Calculated properties

Task: estimate the HSE06 ΔSCF on r²SCAN+rVV10 geometries result for a C atom (bonded to 3 H and C; 1.4 Å above the adsorbate-free surface's top heavy atom; one of 2 alike) of intact adsorbed InEt3 on silanol-terminated SiO2 (α-cristobalite, (101) face) with 4.9 single ≡Si–OH sites per nm² (θ = 0.61 nm⁻²) (remark: its lab check passed, but had no case like this).
Answer: C 1s BE (vs. E_vac of the adsorbate-free surface, one-point calibration to experiment) 289.37 eV